Simulation summary

- Ir(111) in contact with ZrO₂(110) (polar orthorhombic hafnia structure): r²SCAN+rVV10 (remark: this method failed a lab check: a work of adhesion's change between two substrates) work of separation 1.87 J m-2, W_adh (upper limit 2 × metal surface energy) 1.87 J m-2, contact angle 111 degrees
- CuAu(101) in contact with C(111) (diamond structure): r²SCAN+rVV10 (remark: this method failed its lab check) work of separation 1.20 J m-2, W_adh (upper limit 2 × metal surface energy) 1.20 J m-2, contact angle 98 degrees
- I4̄ Ti₃Ge(101)/R3̄ Pd₂₀Te₇(101̄1) stack: r²SCAN+rVV10 work of separation 3.92 J m-2, shortest film–substrate distance 2.49 Å, work function of Ti₃Ge minus that of Pd₂₀Te₇ -1.11 eV
- I41/amd ZrSiO4(110) on P63/mmc BaAgP(10-10): r²SCAN+rVV10 work of separation 0.42 J m-2, shortest film–substrate distance 2.29 Å, interface dipole potential 0.47 eV
- BL GaGeTe: r²SCAN+rVV10 (remark: this method failed a lab check: work of separation) work of separation 0.254 J m-2
- Pa-3 PtAs2(100) on P63cm YInO3(10-10): r²SCAN+rVV10 work of separation 1.25 J m-2, shortest film–substrate distance 1.78 Å, interface dipole potential 1.44 eV
- P4̄m2 InGaP₂(100) [zincblende (110)]/F4̄3m ZnSe(110) stack: r²SCAN+rVV10 work of separation 1.46 J m-2, shortest cross-interface distance d_min 2.31 Å, interface dipole energy 0.16 eV
- Pm3̄m CoAl(110)/R3̄m Bi₂Se₃(0001) stack: r²SCAN+rVV10 (remark: this method failed a lab check: work of separation) work of separation 1.22 J m-2
- P63/mcm Y5Si3(0001) on R-3m Pt2Te3(0001): r²SCAN+rVV10 work of separation 1.75 J m-2, shortest film–substrate distance 2.93 Å, work function of Y₅Si₃ minus that of Pt₂Te₃ -2.14 eV
- Fd3̄m Si(110)/F4̄3m GaN(110) stack: r²SCAN+rVV10 work of separation 2.73 J m-2, shortest film–substrate distance 1.78 Å, interface dipole potential 0.77 eV
- Fm3̄m HfN(100)/I4/mmm Na₄OI₂(001) stack: r²SCAN+rVV10 (remark: this method failed a lab check: work of separation) work of separation 0.44 J m-2
- bilayer CuTe2I: r²SCAN+rVV10 work of separation 0.306 J m-2, tangential stiffness 21.1 GPa/nm, z_min(upper-layer nuclei) − z_max(lower-layer nuclei) 2.546 Å